rock-salt strontium selenide by GGA-PBE → K0 41 GPa; vs measured: bulk modulus 45 GPa
KF (space group Fm-3m), -1% biaxial strain in the (001) plane by PBEsol+D3 → total energy per atom referenced to zero strain 1.387 meV per atom, average of the two in-plane principal stresses (tension taken as positive) -0.880 GPa
orthorhombic Ti-Ta-Al compound TiTaAl₂ (space group Pmmm) by GGA-PBEsol (remark: without LO-TO splitting) → highest phonon wavenumber at q = 0 (without LO–TO splitting) 320 cm^-1
trigonal magnesium cadmium selenide MgCdSe₂ (space group P3m1) by DFT-LDA → effective mass of electrons 0.12 m_0